## Ge in Fd-3m, interstitial helium atom at a 90° Shockley partial dislocation, Burgers vector 1/6⟨112⟩, line along ⟨110⟩, glide plane (111), core structure: glide set, with the double-period reconstruction, one defect per 16.1 Å of line
DFT-r2SCAN results
distance from He to its nearest atom (at the core, charge 0): 2.74 Å
Löwdin charge of He (at the core, charge 0): 0.04 e
distance of its best site from the core's centre (charge 0): 2.0 Å
excess Voronoi volume of its best site in the clean core (charge 0): 3.8 %